At the r2SCAN+SOC level, LaPtPdIn (P-6m2) shows a DOS within ~0.2 eV of E$_{F}$ of 0.469 states/eV per atom. At the HSEsol level, the (100) surface of Ti2CuH2 (I4/mmm) (6.2 Å film) shows a work function Φ of 4.0 eV. According to DD-RSH-CAM, ordered Ge$_{0.4375}$Si$_{0.5625}$ (Cm) has a theoretical largest energy gap near the Fermi level of 0.982 eV and a theoretical energy gap between occupied and unoccupied states of 0.982 eV. According to PBEsol, MgCN$_{2}$ (R-3m) has a heat of formation of -0.7 eV per atom. When MgCN2 (R-3m) is measured, the formation enthalpy is -61 kcal/mol, or -0.661 eV/atom (298 K). According to LDA, K$_{2}$Fe$_{2}$AlGaH$_{12}$ (C2) (remark: doubtful: it includes the strain energy of another functional's geometry) has a heat of formation of -0.3 eV per atom. According to PBEsol, a (001)-oriented film of ordered Mg$_{0.5}$Zn$_{0.5}$O (approx. thickness: 12 Å, orientation: {110} (parent cubic basis), substitution: Cd for outermost Zn) has a mean nearest-neighbour distance of 2.102 Å, a distance between the outermost atomic planes of 10.88 Å and a nearest-neighbour distance from a substitution site to the rest of the slab of 2.131 Å. At the r2SCAN+rVV10 level, Br substituting for S (site 4 of 8) in WMo4S8Se2 (Cm) (1 in 24) shows a M$_{tot}$ per cell of 1 μB and a maximum spin magnetic moment on a single atom of 0.361 μB. At the r²SCAN level, a (311) slab of PtAg$_{3}$ (Pm-3m) (4.8 Å thick film) shows a mean nearest-neighbour distance of 2.707 Å, a film thickness measured between the outermost atomic centers of 3.841 Å and a shortest nearest-neighbor distance of 2.530 Å. According to PET-OMat-S (machine-learned potential), FeCuTi$_{4}$Si$_{4}$ (Cm) has a heat of formation of -0.6 eV per atom. According to r2SCAN+SOC, the (100) surface of RuB (Immm) (7.2 Å film) (remark: doubtful: it includes the strain energy of another functional's geometry) has an E$_{surf}$ of 2.7 J/m2. At the PET-OMat-S (machine-learned potential) level, a neutral He interstitial (He$_{\mathrm{i}}$) in Ir$_{3}$B$_{2}$ (Fdd2) (30-atom cell, Ir-rich growth conditions) shows an energy of formation of 3.3 eV. At the r2SCAN+SOC level, a (010) slab of SrPt$_{2}$InSb (P2$_{1}$/m) (9.0 Å thick film) shows a work function Φ of 3.9 eV. According to PET-OMat-S (machine-learned potential), a neutral Ga interstitial (Ga$_{\mathrm{i}}$) in Ba$_{3}$Ga$_{2}$ (P4/mbm) (30-atom cell, Ba-rich growth conditions) has an energy of formation of 0.5 eV. At the PBEsol level, the (110) surface of Ti5CN4 (I4/mmm) (6.3 Å film) shows a DOS within ~0.2 eV of E$_{F}$ of 0.348 states/eV per atom. According to BEEF-vdW, ZrNbSe$_{2}$Te$_{2}$ (C2/m) has a DOS within ~0.4 eV of E$_{F}$ of 0.436 states/eV per atom. According to WC, CrFe2Ni5 (I4/mmm) (remark: doubtful) has a DOS within ~0.4 eV of E$_{F}$ of 0.993 states/eV per atom, a DOS spin polarization near E$_{F}$ of -53.93 % and a maximum spin magnetic moment on a single atom of 2.542 μB.